{"compound": "platinum (111) with an overlayer of palladium (strain +1.5%, temperature 140 °C, pressure 100 Pa)", "method": "RPBE", "minimum site-exchange energy with the second layer [eV]": -0.03, "E_act for O + H [eV]": 1.18}